DFT results

Calculations on the P_{Sb} defect in trigonal CdSb2 (P-3m1) (1 in 18) with HSE06 (remark: doubtful: it includes the strain energy of another functional's geometry) yield a substitutional energy of 0.39 eV.
With PBEsol+DMFT, we obtain for the neutral V_{Cr} defect in trigonal Ag2CrO2 (P-3m1) (35-atom cell) a maximum dynamically screened moment of a d shell in the paramagnetic state of 2.462 μB and a max. d-shell μ_inst of 2.742 μB.
With MS0, we obtain for orthorhombic Co2Cu5(100) surface (Immm) (6.1 Å film) a maximum spin magnetic moment on a single atom of 1.956 μB.
With r2SCAN, we obtain for tetragonal Sr2NiH5(100) surface (I4mm) (10.3 Å film) a slab thickness between the outermost nuclei of 9.793 Å and a min. internuclear distance of 1.568 Å.
Calculations on tetragonal Rb2NaLaF6 (I4/m) with PBEsol yield a unit-cell edge length a of 6.348 Å, a c lattice constant of 9.231 Å, a density ρ of 3.990 g/cc, an avg. NN distance rNN of 2.416 Å and a min. internuclear distance of 2.302 Å.
With SevenNet-l3i5+D3(BJ) (machine-learned potential), we obtain for monoclinic Mg2ZnO3 (P2/m) a cell volume per atom of 9.5 Å3/atom.
Calculations on orthorhombic Cu2GeTeSe2 (Cmc2_1) with HSE06 yield a strong optical absorption onset E_onset at 10 μm⁻¹ of 1.591 eV, a reflectance at 589 nm of 37.36 %, a refractive index at a wavelength of 589 nm of 3.427, an optical constant k at λ = 589 nm of 1.512, a refractive index at a wavelength of 193 nm of 2.415 and an optical constant k at λ = 193 nm of 1.846.
With HSE06, we obtain for the S_{As} defect (site 2 of 5) in triclinic In4Al3P2As5 (P1) (1 in 10) (remark: doubtful: it includes the strain energy of another functional's geometry) a substitutional energy of 0.50 eV.
With PBEsol, we obtain for monoclinic Sn2GeSi4C3 (Cm) a calculated Eg of 0.00 eV.
Calculations on monoclinic GeBiSbSe4 (Pm) with r²SCAN+rVV10 yield a hole conductivity effective mass (directional harmonic mean) of 0.286 m0 and an E_mix (ref. GeBi2Se4 and GeSb2Se4, both R3m) of 0.681 meV per atom.
With HSE06, we obtain for the neutral Cu_{i} defect in orthorhombic CsKAgSb (Ama2) (32-atom cell, from the pure elements) (remark: doubtful: it includes the strain energy of another functional's geometry) a defect formation energy of 2.10 eV.
Calculations on orthorhombic TiVO4(110) surface (Pmma) (7.9 Å film) with HSE06 (remark: doubtful: it includes the strain energy of another functional's geometry) yield a surface energy γ of 1.10 J/m².
Calculations on the (001) surface of InSnSe3 (P-1) (14.4 Å film) with r2SCAN (remark: doubtful: it includes the strain energy of another functional's geometry) yield a surface energy γ of 0.34 J/m².
With r²SCAN+D3(BJ)-ATM+SOC, we obtain for the Au_{Zn} defect (next to 4 Ca and 4 Sr) in tetragonal ordered Sr0.5Ca1.5Zn (P4mm) (1 in 8) a D(E) averaged from about 0.4 eV below to about 0.4 eV above EF of 0.770 states/eV per atom.
Calculations on Co substituting for Ni in FeNiAu2 (P4mm) (1 in 8) with r2SCAN (remark: doubtful: it relaxed to a cell whose proportions differ from the given one's by over 8%) yield a substitutional energy of 0.06 eV.
With LDA, we obtain for the (10-11) surface of Y2Se3 (R-3c) (8.8 Å film) a calculated Eg of 1.83 eV.